DFT results

crystal; space group; theory; calculated least direct gap [eV]
SnNb2O7; C2/c; r2SCAN+rVV10; 3.50
SiTe3; P2_1/c; r2SCAN+rVV10; 1.01